Simulation summary

Nb2Pt3S6Se4 (space group P3m1), neutral S vacancy (site 1 of 6), 45-atom cell | r2SCAN+D3(BJ) | mean radial displacement of the defect's first coordination shell (positive outward): 0.380 Å | maximum host-atom displacement: 0.417 Å